First-principles data

| formula | case | theory | remark | result |
|---|---|---|---|---|
| a-Si$_2$N$_2$O (1.7 NH$_2$ nm⁻², 3.4 OH nm⁻², 3.4 NH nm⁻²) | etch step (*N)(*O)2Si(NH2) + H2O(g) → (*N)(*O)Si(NH2)(OH) + *OH (H2O breaking the Si-O back bond), reacting Si: initial d(Si-O) = 1.63, 1.64 Å, d(Si-N) = 1.71, 1.72 Å, 1.63 Å bond broken, 1.18 nm² supercell | RPBE//r²SCAN+rVV10 | r2SCAN+rVV10 missed its lab check on barriers; a higher saddle may lie on the way; its edge-sharing tetrahedra may be unusually reactive; one patch of a glass that a learned potential made; one site of one small amorphous model; the surface is metastable, as it has a lower form | activation barrier (from the adsorbed state) 1.65 eV; transition-state energy (relative to the separated reactants) 1.34 eV; reverse barrier 0.55 eV |
| mono-H diamond(100)-(2×1), one H per dimer atom | etch step (*C)2(*CH)CH + I(g) → (*C)2(*CH)C• + HI(g) (I• taking H), lateral cell area of 1.01 nm² | HSE06-D3(BJ)//r²SCAN+rVV10 with a ωB97M-V cluster correction | r2SCAN+rVV10 missed its lab check on barriers; no saddle was found; semilocal DFT tends to lower or remove radicals' barriers; the gas has taken charge in one state, which semilocal DFT tends to put too low | activation barrier (from the adsorbed state) 1.85 eV |
| (101) surface of α-cristobalite SiO$_2$ with 4.9 Q³ silanols per nm² | reaction O-H* + SnMe(NMe2)3 → O-SnMe(NMe2)2* + HNMe2 (first ligand exchange), periodic cell with a 1.63 nm² cross section | r²SCAN+rVV10 | this method missed its lab check on barriers; a barrierless path may exist | activation barrier (from the adsorbed state) 0.04 eV; transition-state energy (relative to the separated reactants) -1.31 eV; reverse barrier (from the adsorbed products) 0.72 eV; overall barrier (largest rise from any state to a later one, desorption included) 0.63 eV |
| HfF$_4$ in amorphous form | ligand transfer F* + SiHCl(CH3)2 → H* + SiFCl(CH3)2, which hands H to a top Hf atom (originally bonded to 6 F), lateral cell area of 1.39 nm² | r²SCAN+rVV10 | this method missed its lab check on barriers; one site of one small amorphous model | activation barrier (from the adsorbed state) 1.23 eV; transition-state energy (relative to the separated reactants) 0.35 eV; reverse barrier (from the adsorbed products) 0.26 eV; overall barrier (largest rise from any state to a later one, desorption included) 1.78 eV |
| F-covered Si$_{0.5}$Ge$_{0.5}$(100) surface (2×1, 1 F on each dimer atom) | etch step F2(g) → F (on a further Ge and a further Si) + F (on the site's neighbour Si), with the surface's Ge-Si parted (the first reaction of F2 near the Ge-Si dimer bond of (*Ge)(*Si)(*SiF)GeF), at a site with one Ge that starts bonded to F at 1.75, Si at 2.40, Si at 2.47 and Ge at 2.44 Å, 1.22 nm² cell | RPBE//r²SCAN+rVV10 | r2SCAN+rVV10 missed its lab check on barriers; another bond may react more easily; one random arrangement of the alloy; the saddle may be that of another motion | activation barrier (from the adsorbed state) -0.06 eV; transition-state energy (relative to the separated reactants) 0.13 eV; reverse barrier 5.89 eV; overall barrier (largest rise from any state to a later one) 0.19 eV |
| Si(100)-(2×1), with one NH2 and one H on each dimer, and every NH2 on the same side of the row | etch step (*Si)2(*SiH)Si(NH2) + HCl(g) → (*Si)2SiCl(NH2) + *SiH2 (HCl breaking the Si-Si dimer bond), 1.18 nm² cell | HSE06-D3(BJ)//r²SCAN+rVV10 | r2SCAN+rVV10 missed its lab check on barriers; a higher saddle may lie on the way; a proton is already shared or passed in the adsorbed state | activation barrier (from the adsorbed state) 1.65 eV |
| amorphous Zn$_2$SiO$_4$ network | reaction Si-O + NH3 → Si-NH2 + H-O of one molecule with one Si-O bond, at one 1.6 Å bond of the attacked SiO4 unit, selected for low transition-state energy, the leaving O bridging 1 Si and 1 Zn at an angle of 109° | r²SCAN+rVV10 | barely checked against measurements; a learned potential made the glass; other bonds change too; probably about 0.2 eV too low, to judge by coupled cluster on molecules; the search is unsure in glasses with a metal; includes the molecule's move from another atom, where it may react more easily; leaves out any barrier to the bond's final parting | activation barrier (from the molecule's lowest state beside the bond) 1.11 eV |
| Ge(100)-(2×1), with one H on each dimer atom | etch step Br2(g) → Br (held as an anion, near the surface but with no covalent bond to it) + Br (on a further Ge and a further Ge), with the surface's Ge-Ge parted (the first reaction of Br2 near the Ge-Ge back bond of (*Ge)2GeBr2; once the site has reacted with 1 HBr), 1.28 nm² cell | RPBE//r²SCAN+rVV10 | r2SCAN+rVV10 missed its lab check on barriers; another bond may react more easily | activation barrier (from the adsorbed state) 0.50 eV; transition-state energy (relative to the separated reactants) 0.60 eV; reverse barrier 0.18 eV; overall barrier (largest rise from any state to a later one) 0.60 eV |
| hydroxylated β-Ga$_2$O$_3$(010) surface (5.8 terminal OH nm⁻², 5.8 bridging OH nm⁻²) | reaction OH* + NH3 → NH2* + H2O (surface group's replacement), 1.37 nm² slab cell | HSE06-D3(BJ)//r²SCAN+rVV10 | not checked against measurements; the barrier may be largely the molecule's release from another site | activation barrier (from the adsorbed state) 1.08 eV; transition-state energy (relative to the separated reactants) -0.01 eV; reverse barrier (from the adsorbed products) 0.30 eV; overall barrier (largest rise from any state to a later one, desorption included) 1.36 eV |
| bare β-Si$_3$N$_4$(0001) | reaction SiCl3* → SiCl2* + Cl* (further dissociation; following Si2Cl6 → SiCl3* + SiCl3*; the grafted Si is bonded to one N of the surface; SiCl3 = trichlorosilyl), 1.50 nm² slab cell | r²SCAN+rVV10 | not checked against measurements; the starting surface has a lower form | activation barrier 0.61 eV |
| α-Al$_2$O$_3$(0001) hydroxylated to 15.3 bridging OH/nm² | reaction O-H* + O-Ta(NtBu)(NEt2)2* → (O)2Ta(NtBu)(NEt2)* + HNEt2 (later ligand exchange; following O-H* + Ta(NtBu)(NEt2)3 → O-Ta(NtBu)(NEt2)2* + HNEt2; the grafted Ta is bonded to one O and two OH of the surface), periodic cell with a 1.37 nm² cross section | RPBE//r²SCAN+rVV10 | r2SCAN+rVV10 missed its lab check on barriers | activation barrier (from the start of the path) 0.13 eV; reverse barrier (from the adsorbed products) 0.05 eV |
| H-terminated Ge(001)-(2×1) except at the reaction site | reaction SiH2Cl2(g) → SiH2Cl* + Cl* (dissociative adsorption; SiH2Cl goes to the Ge atom and Cl to the Ga atom) at the two atoms of one dimer (bare Ge and bare Ga), 2.56 nm² slab cell | rev-vdW-DF2//r²SCAN+rVV10 | r2SCAN+rVV10 missed its lab check on barriers | activation barrier (from the adsorbed state) 0.51 eV; transition-state energy (relative to the separated reactants) 0.08 eV; reverse barrier 1.25 eV; overall barrier (largest rise from any state to a later one) 0.51 eV |
| adsorbate-free InAs(110) | reaction ZnEt2 → ZnEt* + Et* (dissociative adsorption), 1.57 nm² slab cell | RPBE//r²SCAN+rVV10 | r2SCAN+rVV10 missed its lab check on barriers | activation barrier (from the adsorbed state) 0.23 eV; transition-state energy (relative to the separated reactants) 0.65 eV; reverse barrier 0.74 eV; overall barrier (largest rise from any state to a later one) 0.65 eV |
| GaP (001) (2x4 mixed-dimer reconstruction, otherwise clean) | reaction AsH3(g) + CH3* → AsH2* + CH4(g) (exchange with a surface group; the molecule's H atom bonds to the surface group's C atom, and the rest of the molecule stays on the surface) at a surface Ga atom, H on an adjacent P, 2.36 nm² surface cell | ωB97M-V//r²SCAN+rVV10 | not checked against measurements; the barrier may be largely the molecule's release from another site | activation barrier (from the adsorbed state) 2.01 eV; transition-state energy (relative to the separated reactants) 1.47 eV; reverse barrier (from the adsorbed products) 2.24 eV |
| NH$_2$/H-terminated AlN(10$\bar{1}$0) (one NH$_2$ per surface Al, one H per surface N) | reaction N-H* + N-Al(NH2)2* → (N)2Al(NH2)* + NH3 (condensation; following N-H* + AlMe3 → N-AlMe2* + CH4 and then N-AlMe2* + NH3 → N-AlMe(NH2)* + CH4 and then N-AlMe(NH2)* + NH3 → N-Al(NH2)2* + CH4; the grafted Al is bonded to one N and one NH2 of the surface), periodic cell with a 0.93 nm² cross section | r²SCAN+rVV10 | not checked against measurements; may be largely strain | activation barrier 0.58 eV; reverse barrier (from the adsorbed products) 0.26 eV |
| GaF$_3$(01$\bar{1}$2) at its fivefold site | ligand transfer F* + HI → I* + HF, which hands I to a top Ga atom (originally bonded to 5 F), lateral cell area of 2.01 nm² | ωB97M-V//r²SCAN+rVV10 | r2SCAN+rVV10 missed its lab check on barriers; a barrierless path may exist; a lower path may exist; the saddle may be that of another motion | activation barrier (from the adsorbed state) 0.75 eV; transition-state energy (relative to the separated reactants) -0.14 eV; reverse barrier (from the adsorbed products) 0.05 eV |
| LiF(100) | ligand transfer F* + SiCl4 → Cl* + SiFCl3, which hands Cl to a top Li atom (originally bonded to 5 F), 1.18 nm² cell | rev-vdW-DF2//r²SCAN+rVV10 | r2SCAN+rVV10 missed its lab check on barriers; a higher saddle may lie on the way; a lower path may exist; the saddle covers only a later part of the step | activation barrier (from the adsorbed state) 0.99 eV; transition-state energy (relative to the separated reactants) 0.69 eV; overall barrier (largest rise from any state to a later one, desorption included) 0.99 eV |
| GaN (000$\bar{1}$) face covered with adsorbed hydrogen | reaction AlCH3(g) + H* → AlH(CH3)* (insertion in a surface bond) at a surface N atom, θ_H = 0.75 ML, cell area 1.05 nm² | rev-vdW-DF2//r²SCAN+rVV10 | not checked against measurements | activation barrier (from the adsorbed state) 0.85 eV; transition-state energy (relative to the separated reactants) -0.71 eV; reverse barrier 1.95 eV |
| adsorbate-free monoclinic WO$_3$(001) | reaction MeOH → OMe* + H* (dissociative adsorption), 1.08 nm² slab cell | r²SCAN+rVV10 | this method missed its lab check on barriers; the saddle may be that of another motion | activation barrier (from the adsorbed state) 1.12 eV; transition-state energy (relative to the separated reactants) -0.24 eV; reverse barrier 0.02 eV |
| bixbyite-structure In$_2$O$_3$(111) fluorinated to 3.4 F per nm² | ligand transfer F* + HI → I* + HF, which hands I to a top In atom (originally bonded to 3 O and 3 F), lateral cell area of 1.78 nm² | ωB97M-V//r²SCAN+rVV10 | r2SCAN+rVV10 missed its lab check on barriers; the reagent may bind far more strongly at the surface's O | activation barrier (from the adsorbed state) 0.70 eV; overall barrier (largest rise from any state to a later one, desorption included) 1.02 eV |
| clean GaAs(111)B-2×2 | reaction AsH2C(CH3)3(g) → AsHC(CH3)3* + H* (dissociative adsorption) at two atoms of one trimer (bare As and bare As), 1.66 nm² cell | RPBE//r²SCAN+rVV10 | r2SCAN+rVV10 missed its lab check on barriers | activation barrier (from the adsorbed state) 2.02 eV; transition-state energy (relative to the separated reactants) 2.30 eV; reverse barrier 1.85 eV; overall barrier (largest rise from any state to a later one) 2.30 eV |
| amorphous Ta$_2$O$_5$ surface with an OH density of 4.7 nm⁻² | reaction O-H* + O-Zr(NMe2)3* → (O)2Zr(NMe2)2* + HNMe2 (later ligand exchange; following O-H* + Zr(NMe2)4 → O-Zr(NMe2)3* + HNMe2; the grafted Zr is bonded to two O and one OH of the surface), 1.27 nm² slab cell | RPBE//r²SCAN+rVV10 | r2SCAN+rVV10 missed its lab check on barriers; one patch of a glass that a learned potential made; the proton has already passed before the step; the saddle may be that of another motion; the starting fragment isn't quite the equation's | activation barrier (from the start of the path) 0.10 eV; reverse barrier (from the adsorbed products) 0.12 eV; overall barrier (largest rise from any state to a later one, desorption included) 0.10 eV |
| F-terminated m-ZrO$_2$($\bar{1}$11) (18.0 F nm⁻²) | ligand transfer F* + In(CH3)3 → CH3* + InF(CH3)2, which hands CH3 to a top Zr atom (originally bonded to 5 F and 3 O), lateral cell area of 1.33 nm² | r²SCAN+rVV10 | this method missed its lab check on barriers; a lower path may exist; the starting site has a lower form; the surface is metastable, as it has a lower form | activation barrier (from the adsorbed state) 0.42 eV; transition-state energy (relative to the separated reactants) -0.21 eV; reverse barrier (from the adsorbed products) 0.16 eV |
| bare GaAs(110) surface | reaction AsH3(g) → AsH2* + H* (dissociative adsorption; AsH2 goes to the Ga atom and H to the Bi atom) at two bonded surface atoms (bare Ga and bare Bi), 1.35 nm² slab cell | HSE06-D3(BJ)//r²SCAN+rVV10 | r2SCAN+rVV10 missed its lab check on barriers | activation barrier (from the adsorbed state) 1.13 eV; transition-state energy (relative to the separated reactants) 0.29 eV; reverse barrier 0.53 eV |
| Re(0001) with 1.0 Cl per nm² on its terrace | etch step *ReO3 + *Cl → ReO3Cl(g) (the Re is an adatom, and takes Cl from the terrace), 1.05 nm² cell | rev-vdW-DF2//r²SCAN+rVV10 | not checked against measurements; a higher saddle may lie on the way; a lower path may exist; the products lie above the transition state; the saddle covers only part of the step | activation barrier 0.73 eV; overall barrier (largest rise from any state to a later one, desorption included) 3.87 eV |
| monoclinic HfO$_2$($\bar{1}$11) surface, hydroxylated to 2.3 terminal OH nm⁻² and 2.3 bridging OH nm⁻², with 2.3 H$_2$O nm⁻² | reaction O-H* + Sn(NMe2)4 → O-Sn(NMe2)3* + HNMe2 (first ligand exchange), 1.31 nm² slab cell | rev-vdW-DF2//r²SCAN+rVV10 | r2SCAN+rVV10 missed its lab check on barriers; a barrierless path may exist | activation barrier (from the adsorbed state) 0.07 eV; transition-state energy (relative to the separated reactants) -1.00 eV; reverse barrier (from the adsorbed products) 0.09 eV |
| β-phase PbF$_2$(111) | ligand transfer F* + AlCl(CH3)2 → Cl* + AlF(CH3)2, which hands Cl to a top Pb atom (originally bonded to 7 F), lateral cell area of 1.35 nm² | r²SCAN+rVV10 | this method missed its lab check on barriers; may include a rearrangement of the surface; no saddle was found; the barrier may be largely the molecule's release from another site | activation barrier (from the adsorbed state) 1.67 eV |
| otherwise clean AlSb(110) surface | reaction Cl* + H* → HCl(g) (recombinative desorption) at two top atoms that face each other across a trough (Al-Cl and Sb-H), 1.61 nm² slab cell | HSE06-D3(BJ)//r²SCAN+rVV10 | r2SCAN+rVV10 missed its lab check on barriers; a lower path may exist; no saddle was found | activation barrier 1.39 eV |
| otherwise H-covered Ge(001)-2×1 | reaction SiH3Cl(g) → SiH3* + Cl* (dissociative adsorption; SiH3 goes to the Ge atom and Cl to the Sn atom) at the two atoms of one dimer (bare Ge and bare Sn), 2.56 nm² cell | r²SCAN+rVV10 | this method missed its lab check on barriers; a lower path may exist | activation barrier (from the adsorbed state) 0.65 eV; transition-state energy (relative to the separated reactants) 0.16 eV; reverse barrier 1.64 eV; overall barrier (largest rise from any state to a later one) 0.65 eV |